Calculated properties

1. LaCuO3 [Pm-3m]: r²SCAN mean Bader basin volume (La) 17.2 Å³, mean Bader basin volume (Cu) 6.8 Å³, mean Bader basin volume (O) 10.9 Å³
2. SnO₂Se₂Cl₈ [C2/c, no. 15]: r2SCAN+rVV10 mean electron effective mass 1.10 electron masses
3. CePd₂Al₈ [C2/m, no. 12]: r²SCAN electrons per atom (filled shells, Ce 5d) 2.5, band centre from the Fermi level (filled shells, Ce 5d) -2.59 eV, electrons per atom (filled shells, Ce 4f) 1.2, band centre from the Fermi level (filled shells, Ce 4f) -0.37 eV, electrons per atom (filled shells, Pd 4d) 9.3, band centre from the Fermi level (filled shells, Pd 4d) -4.55 eV
4. Ba₂Pd₅As₃ [Ibam, no. 72]: r²SCAN plasma frequency 2.24 eV, rms Fermi velocity 2.54 ×10⁵ m/s, resistivity times mean free path 26.8 ×10⁻¹⁶ Ω m², lowest plasma frequency 1.60 eV, highest plasma frequency 2.96 eV, resistivity times mean free path along best axis 15.7 ×10⁻¹⁶ Ω m²
5. Sr₅O(AsO₄)₃ [P6₃/m, no. 176]: r²SCAN electron density of states mass 12 m_e, effective density of conduction states at 300 K 1.1e+21 per cm³, distance to the next conduction band of its spin 2.86 eV, hole mass 6.2 m_e, hole density of states mass 10 m_e, effective density of valence states at 300 K 8.3e+20 per cm³
6. LiFe2Cl6 [C2]: r2SCAN+U+rVV10 calculated least direct gap 1.42 eV
7. Mo₂CrFe₃ [R-3m, no. 166]: r²SCAN mean Bader charge (Mo) 0.25 e, mean Bader charge (Cr) 0.28 e, mean Bader charge (Fe) -0.26 e
8. CaLaBi [I4/mmm, no. 139]: r2SCAN+rVV10 interband ε2 (3 eV) 15, interband ε2 (5 eV) 8.3
9. Ca3Ag2Ga4 [C2/m]: r²SCAN reflectance (450 nm) 60 %, reflectance (550 nm) 66 %, reflectance (633 nm) 66 %, reflectance (650 nm) 66 %
10. Ca₃Fe₃SbSi₂O₁₄ [P321, no. 150]: r2SCAN+U effective density of valence states at 300 K 5.9e+20 per cm³, distance to the next valence band of its spin 0.01 eV, distance to the valence top of the other spin 0.16 eV
11. KPuVCl₆ [P-31c, no. 163]: r2SCAN+U+rVV10 energy above hull 53 meV/atom, density 3.47 g/cm³, formation energy with spin-orbit coupling -2.077 eV/atom
12. La₄SiAs₂ [I-42d, no. 122]: r2SCAN+rVV10 electrons per atom (filled shells, La 5d) 2.1, electrons per atom (filled shells, La 4f) 0.2, band centre from the Fermi level (filled shells, La 4f) -1.75 eV, electrons per atom (filled shells, Si 3p) 2.9, band centre from the Fermi level (filled shells, Si 3p) -1.59 eV, electrons per atom (filled shells, As 4s) 1.5